Computed values

## AlBeB (F-43m, cubic)
HSE06 with spin-orbit coupling where it matters, at 300 K results
hole density-of-states effective mass (HSE06): 1.26 m_0

## double perovskite NbInBa2O6
r²SCAN results
magnetic moment per atom: 0.00 μB/atom

## AlReSi (P4/nmm, tetragonal)
r²SCAN results
density: 9.89 g/cm3
formation energy with respect to competing phases: -126 meV/atom
atomisation energy per atom: 5.79 eV/atom

## PbBa2 (Fm-3m, cubic)
r²SCAN results
modulus of elasticity in shear: 10 GPa
Young's modulus E: 26 GPa

## LiNa2K3AsP17 (P1, triclinic)
HSE06 results
volume per atom: 26.3 Å3/atom

## Be3SrO4 (P-62c, hexagonal), temperature: 300
r²SCAN results
c-axis phonon thermal conductivity κ_ph at room temperature (Boltzmann transport equation, r²SCAN meta-GGA): 8.84 W m-1 K-1

## Rh11VO18 (P3)
r2SCAN+U, with HSE06's ε∞ results
static ε_r: 11.4

## Zn2CdHgTe4 (I-42m, tetragonal), temperature: 300
Boltzmann equation in PET-MAD, on a structure that the potential relaxed and DFT didn't results
average κ_L at room temperature (MLIP, BTE): 2.42 W m-1 K-1
lattice contribution to the thermal conductivity at room temperature, maximum over all directions (Boltzmann transport, machine-learnt potential): 2.67 W m-1 K-1
lowest principal lattice thermal conductivity (LTC) at room temperature from a phonon BTE calculation with a machine learning potential (MLP): 1.91 W m-1 K-1
κ_ph anisotropy ratio (max/min, 300 K, MLFF + BTE): 1.39
average lattice thermal conductivity without isotope scattering at room temperature from the Boltzmann transport equation with a machine-learned interatomic potential: 2.44 W m-1 K-1
average phonon linewidth-to-frequency ratio at room temperature from the Boltzmann transport equation with a machine-learned interatomic potential: 1.95 %

## As2Se2S (P2_1/c, monoclinic)
r2SCAN+rVV10 results
enthalpy of formation: -0.14 eV/atom

## Ni3CaB (Pm-3m, cubic), (110) face
r²SCAN results
surface energy σ: 1.62 J/m²

## KRuO3 (Pm-3m)
HSE06 results
calculated minimum direct band gap: 1.41 eV

## GeSbTe (P-3m1, trigonal)
r2SCAN+rVV10 results
density: 6.12 g/cm3
formation energy with respect to competing phases: 40 meV/atom
atomisation energy per atom: 3.15 eV/atom
electronic DOS g(E_F): 0.05 per eV per atom

## Y2Sc3Se5 (R-3m)
r2SCAN with the coupling to phonons results
r2SCAN Sommerfeld coefficient: 18.63 mJ/(mol K²)

## PtSiS3 (C2/m, monoclinic), (001) face
r2SCAN+rVV10 results
surface energy σ: 0.15 J/m²

## SiO2 (Ibam, orthorhombic)
HSE06 results
calculated energy band gap: 7.62 eV
observed: SiO2 (amorphous, fused silica): band gap 9.0 eV (298 K)

## TaHfSr2O6 (P2_1/c, monoclinic)
r2SCAN+rVV10 results
incompressibility: 178 GPa

## Ag2TlCsI4 (P4/mcc, tetragonal)
r2SCAN+rVV10 results
modulus of elasticity in shear: 10 GPa
Young's modulus E: 25 GPa

## Ti3TaFe2NiIrAs4 (Pmm2)
HSE06 results
calculated minimum direct band gap: 1.55 eV

## monoclinic WO2 (P2_1/c, monoclinic), (011) face
r²SCAN results
surface energy σ: 3.03 J/m²

## In4As3Te (I-42m, tetragonal), (114) face
r2SCAN+rVV10 results
surface energy σ: 0.48 J/m²

## In4CdP4Se (R3m, rhombohedral), temperature: 300
r2SCAN+rVV10 results
c-axis phonon thermal conductivity κ_ph at room temperature (Boltzmann transport equation, r²SCAN meta-GGA): 8.35 W m-1 K-1

## CsRb2Ta3O12B2 (Amm2, orthorhombic)
r²SCAN results
modulus of elasticity in shear: 81 GPa
Young's modulus E: 208 GPa

## thoreaulite (Ta2SnO6)
r²SCAN results
density: 8.20 g/cm3
formation energy with respect to competing phases: -28 meV/atom
atomisation energy per atom: 6.77 eV/atom

## rock-salt ZrN (Fm-3m)
r2SCAN+rVV10 results
density: 7.29 g/cm3
formation energy with respect to competing phases: 16 meV/atom
atomisation energy per atom: 7.41 eV/atom
electronic DOS g(E_F): 0.32 per eV per atom
observed: density 7.09 g/cm³ (cubic, 298 K), cohesive energy 7.48 eV per atom (NaCl type)

## Al3Mg2Si5 (P4/mmm, tetragonal)
r2SCAN, from the optical spectrum results
Drude plasma frequency: 10.80 eV

## YNbB4 (Pmmm)
r²SCAN results
modulus of elasticity in shear: 208 GPa
Young's modulus E: 475 GPa

## Ta3Ge (P4_2/n, tetragonal)
r²SCAN results
incompressibility: 213 GPa

## Ba4Si4O11 (P2_1, monoclinic)
r²SCAN results
incompressibility: 62 GPa

## pyrochlore WO3
r2SCAN+U results
remark: without LO-TO splitting
highest-frequency Γ mode without LO–TO splitting: 989 cm⁻¹

## NbNaO3 (R3c, rhombohedral)
r2SCAN, of the electrons alone, at long wavelengths results
birefringence magnitude: 0.080
refractive index: 2.185

## As2S3 (Pmn21)
DD-r2SCANH with spin-orbit coupling results
energy by which the lowest direct gap exceeds the band gap with the DD-r2SCANH functional: 0.12 eV

## TaMg2N3 (Cmc2_1, orthorhombic)
r²SCAN results
largest squared coupling factor of the longitudinal thickness mode: 15.4 %
highest longitudinal piezoelectric charge constant: 24.5 pC/N
highest longitudinal piezoelectric stress constant: 1.56 C/m2
highest e31,f of a substrate-clamped film: 1.74 C/m2
maximum longitudinal piezoelectric voltage coefficient: 174.5 mV m/N
(e31,f²/ε)_max: 27.5 GPa